Calculated properties

germanium, nearest-neighbor N(Ge)–V(Ge) pair, experimental lattice constants, q = -3, C_3v point group; DFT-PBEsol; mean N–Ge distance over 3 neighbors of the defect N atom in a 64-site cell with one k-point 1.959 Å